When the (110) surface of TiFeIrGa intermetallic in F4̄3m (t_film = 8.4 Å) is calculated with PBEsol+DMFT, the largest persistent d-electron local moment in the paramagnet is 1.565 μB, the largest instantaneous d-electron local moment is 2.237 μB and the quasi-particle mass in units of the bare band mass is 2.156. When an aluminum atom occupying a platinum lattice site in L12-ordered CrPt₃ (1 in every 24 substituted) is calculated with PBEsol+DMFT, the largest persistent d-electron local moment in the paramagnet is 3.487 μB and the largest instantaneous d-electron local moment is 3.739 μB.